Computed values

Within r2SCAN+rVV10, cubic antiperovskite K3AuO(110) on a pyrochlore La2Sn2O7(100) substrate is found to have a minimum interfacial distance of 2.02 angstrom. H-phase Ti2AlN(0001) on a hexagonal MoS2(0001) substrate was studied in r2SCAN+rVV10, where its minimum interfacial distance equals 2.38 angstrom and its interfacial dipole energy equals -0.145 eV. Within r2SCAN+rVV10, hexagonal La(0001) on a cubic Ba2MgWO6(111) substrate is found to have a minimum interfacial distance of 2.38 angstrom and an interfacial dipole energy of 2.43 eV. I4/mmm TaNi2(001) on P63/mmc MoS2(0001) was studied in r2SCAN+rVV10, where its minimum interfacial distance equals 2.16 angstrom and its interfacial dipole energy equals 0.290 eV.